Q: What does r2SCAN+rVV10 give for Ca<sub>2</sub>AsI(10-14) with a B<sub>4</sub>C(010) overlayer?
A: The interfacial dipole shift is 1.60 eV.